Crystal	Space group	System	Method	Remark	Result
a free-standing (100) film of 6 cation layers cut from antipolar orthorhombic (Pbca) Hf0.5Zr0.5O2	-	indexed on a 10.0 × 5.2 × 5.1 Å cell, Hf and Zr in alternate planes, with 1 × (O added as a peroxide) on each face per 27 Å² cell	PBEsol on r2SCAN+rVV10 geometries	not checked against measurements	specific surface energy (mean of both faces, relative to the crystal and free O2 at 0 K) 1.89 J m-2; relative energy ΔE taking the bulk m-phase (P21/c) and isolated O₂ at 0 K as zero 562.2 meV per cation; E(parent bulk) − E(monoclinic P21/c bulk) 40.9 meV per cation; magnitude of the vacuum potential step across the slab 0.00 eV
Al(Me-amd)Cl₂ adsorbed on Al-terminated NiAl(100)	-	Me-amd: N,N'-dimethylacetamidinate	RPBE//rev-vdW-DF2	the same calculation in rev-vdW-DF2 missed its lab check	adsorption energy (negative values indicate binding) -1.51 eV; formation energy w.r.t. Al(s) + CH₄(g) + NH₃(g) + HCl(g) + H₂(g) 0.50 eV
gas-phase abstraction Mo((CH3)3CN)2(N(CH3)2)2 + OH → Mo((CH3)3CN)2(CH3NCH2)(N(CH3)2) + H2O	-	-	PBE0-D3(BJ)//ωB97X-D3(BJ)	the same calculation in ωB97M-V missed its lab check on transition metals' reaction enthalpies	298 K reaction enthalpy -124.2 kJ mol⁻¹
amorphous In-Ga-Zn oxide (In:Ga:Zn = 3:2:1)	-	O atom (bonded to 1 In and 2 Ga; 3.02 Å from the defect) at interstitial H (charge -1; as H on metal; nearest metals Ga at 1.5 Å, In at 2.3 Å, Ga at 3.4 Å, Ga at 3.7 Å and Zn at 3.8 Å)	r²SCAN	such values missed their lab check; a learned potential made the glass; usually not the lowest form at this charge; includes a lasting rearrangement of the glass	NQCC C_Q for ¹⁷O 3.74 MHz; EFG tensor asymmetry 0.54
single iridium adatom at a close-packed step of V(110)	-	-	GGA-PBEsol	the same calculation in r2SCAN+rVV10 missed its lab check on metal adatoms	adsorption energy at the step foot, relative to the free atom (negative = bound) -9.441 eV
lone Al ad-atom directly on RuO₂(110), with no layer in between	-	-	r2SCAN+rVV10	this method missed its lab check on barriers; the slab's magnetism may be an artefact	hopping diffusion barrier E_hop along the lowest-barrier direction 0.891 eV; hopping diffusion barrier along the second easiest direction 1.768 eV
INT3 species formed when aqueous HF cleaves the Ge-O bond of the GeO cluster model Ge(OH)-OGeOH	-	3 further explicit waters, etchant at 1 mol/L, associative path; at this point: adduct	ωB97M-V/SMD//B3LYP-D4	-	Wiberg index of the scissile Ge–O bond to the leaving group 0.52; charge of the central Ge in Knizia's intrinsic atomic orbital scheme 0.91 e; IAO-derived partial atomic charge on the O being displaced -0.76 e; WBI of the newly formed Ge–F bond 0.58
amorphous Ga-Zn-O with Ga:Zn = 5:1	-	Ga atom (neighbours O at 1.85, 1.89, 1.91 and 1.93 Å; nearest metal Ga at 3.05 Å; 3.97 Å from the defect) at an O vacancy (charge +2; the missing O was bonded to 3 Ga; nearest metals Ga at 1.9 Å, Ga at 2.8 Å, Ga at 2.9 Å, Ga at 3.1 Å and Ga at 3.6 Å)	r2SCAN ΔSCF	not checked against measurements; a learned potential made the glass; includes a lasting rearrangement of the glass; without the cell's charged background, about 0.2 eV higher per unit of positive charge	Ga 2p core-level shift (CLS) from the mean Ga binding energy in the pristine film 0.71 eV
rhombohedral BaTiO₃	R3m, rhombohedral	zinc dopant on a titanium site, at the chemical-potential limit giving the lowest formation energy, Δμ(Zn) = -2.18 eV, Δμ(Ti) = -8.9 eV (elemental references)	r2SCAN with HSE06 band edges	not checked against measurements	charge-state 0 formation energy (EF at the VB maximum) 2.46 eV; charge-state -2 formation energy (EF at the VB maximum) 3.86 eV; midgap formation energy -0.10 eV
diamond (C)	-	magnesium-vacancy complex, charge -1, spin 3/2, about C2h symmetry, nucleus: C with 4 C at 1.50 to 1.55 Å, 1.5 Å from the atom with the most spin, mean of 4 alike	PBEsol on HSE06 geometries	the ground state is unsure; not a gapped ground state in this method	¹³C Fermi contact term a -2.99 MHz; dipolar ¹³C hyperfine coupling constant T (A∥ = a_iso + 2T) 0.62 MHz; ∫(ρ↑ − ρ↓) dV over the atom's Voronoi cell 0.009 electrons
O interstitial near the amorphous HfO₂/amorphous In₂O₃ interface	-	0.3 Å from interface 2 in a-HfO₂, coordinated by 1 Hf and 2 O in the +2 charge state and by 3 Hf in the -2 charge state	HSE	one site in one model; this method missed its lab check	one third of the trace of the 17O hyperfine tensor A, atom with the most spin, charge state +1 -53.1 MHz
(101) surface of α-cristobalite SiO₂ with 4.9 Q³ silanols/nm²	-	band of the Mo-O stretch of OH bonded to Mo (mixed with the torsion of OH bonded to Mo; 2 modes per cell) at the reacting site after the step O-MoOCl3* + H2O → O-MoOCl2(OH)* + HCl (earlier: MoOCl4 binds at O-H and loses Cl as HCl), slab model with a cell area of 1.6 nm²	r2SCAN+rVV10	the product may have lower forms	⟨d⟩ of the stretching bonds 1.826 Å; k∥ (Cartesian, interatomic, along the bond) 24.6 eV/Å²
hydrogen-terminated Si(001)-2×1 surface with SB steps in the rebonded configuration	-	reaction H* + H* → H2(g) (recombinative desorption) at the two atoms of the upper terrace's last dimer (Si-H and Ge-H), 4.73 nm² simulation cell	HSE06-D3(BJ)//r2SCAN+rVV10 with a CCSD(T) cluster correction	not checked against measurements	reaction energy ΔEr to the isolated products 1.79 eV; energy change of reaction up to the adsorbed products 1.74 eV; desorption energy of the gas-phase product 0.05 eV
clean Si(100)-p(2×2) asymmetric-dimer surface after addition of 13.5 F/nm²	-	one impact of a neutral 25 eV Kr atom, normal incidence, aimed 0.1 Å from the highest Si atom, on a line passing 1.30 Å from F 0.8 Å above the top and 1.50 Å from F 0.6 Å above the top, slab at 0 K, depth measured below the host's highest atom, negative above it	r2SCAN molecular dynamics	one trajectory, not a mean	potential energy change at 1.3 fs -0.03 eV; potential energy change at 9.8 fs 0.16 eV; potential energy change at 18.5 fs 1.75 eV; potential energy change at 27.9 fs 6.69 eV; potential energy change at 34.7 fs 10.26 eV; potential energy change at 46 fs 12.06 eV
K substituting for Ir in amorphous Ir₄₅Ta₅₅	-	site-averaged	r²SCAN	not checked against measurements; a learned potential made the glass; only 2 sites gave a value	substitution energy with bulk K and bulk Ir as reference states 6.72 eV
amorphous Ga-Zn oxide (Ga:Zn = 1:5)	-	O atom (bonded to 1 Ga and 2 Zn; to 1 Ga and 3 Zn without the defect; 3.38 Å from the defect) at interstitial H (charge +1; as a hydroxyl; nearest metals Zn at 2.5 Å, Zn at 2.5 Å, Ga at 2.7 Å, Zn at 2.9 Å and Zn at 3.3 Å)	r²SCAN	not checked against measurements; a learned potential made the glass; without the cell's charged background, about 0.2 eV higher per unit of positive charge; with the core hole its sign may differ	O 1s binding energy shift without final-state effects, relative to the O average in the defect-free film 0.10 eV; defect-induced initial-state shift in the O 1s binding energy of the same atom -0.08 eV
Ti(0001) with its terrace covered by 0.8 I per nm²	-	etch step *TiI3 + *I → TiI4(g) (the Ti is an adatom, and takes I from the terrace), in-plane supercell area: 1.19 nm2	r2SCAN+rVV10	r2SCAN+rVV10's magnetism here may be an artefact	ZPVE correction to the reaction barrier -0.01 eV; ΔZPE of reaction with the products at infinite separation 0.00 eV
reaction H₂O₂ + Hf(OH)(OSiH₃)₃ → Hf(OH)(OOH)(OSiH₃)₂ + SiH₃(OH) in aqueous solution	-	undissociated solutes at 1 mol L⁻¹ in pure water, no explicit solvent molecules	ωB97M-V/C-PCM//B3LYP-D4	checked against only a few measurements	ΔG at 25 °C 11.5 kJ mol⁻¹
Ti2N	P42/mnm	Hf on Ti's site, rich limits set by the pure elements or spontaneous vacancies, ignoring other compounds	RPBE on r2SCAN geometries	not checked against measurements	defect formation energy of dissolved Hf, Ti-rich chemical potentials, bulk Hf reference 0.46 eV; defect formation energy of dissolved Hf, N-rich chemical potentials, bulk Hf reference -1.32 eV
amorphous In-Ga-Zn oxide (In:Ga:Zn = 1:1:2)	-	H atom (neighbours Ga at 1.69 Å (which has 3 O), Zn at 1.88 Å (3 O), Zn at 1.89 Å (3 O); nearest O at 2.55 and 2.71 Å) at an O vacancy with one H 3.4 Å away (charge -1; as H on metal; the missing O was bonded to 1 Ga and 3 Zn; the metals nearest to the vacant site are Zn at 1.5 Å, Ga at 1.6 Å, Zn at 2.8 Å, Zn at 3.3 Å and Zn at 3.4 Å)	r²SCAN	such values missed their lab check, which had only other elements; a learned potential made the glass; metals trap two of the electrons, and in HSE06 such forms are almost never as stable as charge +1; the sign means little, as η is near 1	NQCC C_Q for ²H 0.045 MHz; EFG tensor asymmetry 0.93
amorphous GeSe2	-	one N2 molecule, at one cell's lowest site, centred 1.89 Å from the nearest atom of the undisturbed glass, closest contact N to Se 3.34 Å	r2SCAN+rVV10	not checked against measurements; a learned potential made the glass; counted from a lower form of the glass	incorporation energy relative to the isolated gas species (negative if bound) -0.19 eV; change in zero-point energy on dissolution 0.03 eV
a 4-atom Zn cluster on Ag(111)	-	lowest form found, unreacted with the surface	RPBE	the same calculation in r2SCAN+rVV10 missed its lab check	−E_form per atom of the adsorbed cluster, relative to isolated adatoms (positive = stable) 0.13 eV; reaction energy for cluster(N) → cluster(N−1) + isolated adatom, all adsorbed 0.12 eV; E_f/atom, referenced to the bulk metal 0.27 eV; cohesive energy per atom of the adsorbed cluster, including its bonding to the surface, vs. free atoms (positive = bound) 0.47 eV; ΔE of fission into supported clusters of size 2 and 2 0.34 eV
gas-phase adduct of Rh(OH)₂F₄ with H₂O preceding protonolysis to Rh(OH)₃F₃ and HF	-	spin quartet	ωB97X-D3(BJ)	-	distance between the H and F atoms that become bonded in the reaction 1.64 Å; Mayer bond order of the H–F bond formed in the reaction 0.10
α-Al2O3	R-3c	Ga on Al's site next to Y on Al's site, charge +1, spin 1/2, about C1 symmetry, nucleus: O with 3 Al at 1.87 to 2.00 Å, with the most spin	HSE	-	isotropic ¹⁷O hyperfine constant A_iso -45.7 MHz; axial component of the ¹⁷O hyperfine tensor, (A∥ − A_iso)/2 -109 MHz; e²qQ/h for ¹⁷O -11.5 MHz; asymmetry parameter of the electric-field-gradient (EFG) tensor 0.24; ∫(ρ↑ − ρ↓) dV over the atom's Voronoi cell 0.682 electrons; atomic s spin population ρs (PAW sphere) 0.011 electrons
aqueous cleavage of the Ti-N bond of Ti(OH)3-NHTi(OH)3 (a cluster model of the oxidised surface of a nitride of Ti) by oxalic acid	-	3 additional explicit water molecules, 1 M etchant, pathway in which the metal first binds the incoming group	ωB97M-V/C-PCM//B3LYP-D4	this method missed its lab check; includes the metal's uptake of water; the metal may hold too few waters; forms with a further bridge, which can be much lower, were left out	ΔG of the product complex vs. separated reactants (25 °C) -178.2 kJ mol⁻¹
Mo₂N	I4₁/amd, tetragonal	migration of the vanadium interstitial	r²SCAN	not checked against measurements; the host's order may not be its lowest; the perfect host can distort, which makes this less sure; the ideal crystal is unstable in this method	transition-state solution energy of V, highest saddle, vs. elemental bulk V 4.72 eV
BaSnO3	Pm-3m	cubic perovskite structure, in tension along [100], other stresses relaxed	GGA-PBEsol	past the first instability in r2SCAN	true tensile stress σ at ε = 7.5% 13.0 GPa; true tensile stress σ at ε = 10% 15.4 GPa; true tensile stress σ at ε = 12.5% 17.2 GPa; true tensile stress σ at ε = 15% 18.4 GPa; true tensile stress σ at ε = 17.5% 19.1 GPa; true tensile stress σ at ε = 20% 19.6 GPa
Mo(CO)₆ (g) + 3 H₂O (g) = Mo (s) + 3 CO₂ (g) + 3 CO (g) + 3 H₂ (g)	-	-	RPBE//rev-vdW-DF2	this method missed its lab check, putting depositions too far uphill	electronic reaction energy ΔEr 2.45 eV; thermodynamic driving force as ΔG of reaction at 200 °C, each gas at 1 bar -1.08 eV; thermodynamic driving force as ΔG of reaction at 300 °C, each gas at 1 bar -1.67 eV; thermodynamic driving force as ΔG of reaction at 400 °C, each gas at 1 bar -2.27 eV
splitting of adsorbed H₂ into 2 adsorbed hydrogen atoms on the ruthenium (0001) surface carrying 5.9 C₂H₅ species per square nanometer	-	periodic surface cell of 1.02 square nanometres	harmonic transition-state theory on optB88-vdW//rev-vdW-DF2	the same calculation in rev-vdW-DF2 missed its lab check on clean surfaces' barriers; no saddle, as the path falls straight to the products	log10 of the site-normalized backward rate constant in s⁻¹ at unit coverages, 300 °C 6.2
4H-SiC	P6₃mc, hexagonal	calcium dopant on a silicon site, 4H host, nearly Cs-symmetric S = 3/2 center at the silicon k site, net charge +1	DD-PBE0 on HSE06 geometries	such values missed their lab check; a state with opposed spins is lower; the ground state is unsure; not corrected for spin contamination; values under 150 MHz may be the supercell's; D's sign means little	ZFS parameter D (spin-spin only) -213 MHz; magnitude of the transverse zero-field splitting from dipolar spin-spin coupling alone 62 MHz
TiBr₂* + H* → TiBr* + HBr* over Si/Ti-terminated C54-TiSi₂(131), axes labelled so that a < b < c	-	-	r2SCAN+rVV10//rev-vdW-DF2	the same calculation in rev-vdW-DF2 missed its lab check; no saddle, and the path may rise further	barrier along the proposed path, relative to the separately adsorbed reactants 2.75 eV
pristine Ge(001)(2×1)	-	band of the scissor of AsH2 bonded to Ge (one mode per cell) at the reacting site after the step AsH3(g) → AsH2* + H* (at the two atoms of one dimer (bare Ge and bare Ge)), slab model with a cell area of 2.6 nm²	r2SCAN+rVV10	not checked against measurements; the product may have lower forms	integrated IR absorption intensity per cell, polarised along the surface normal 0.4 km/mol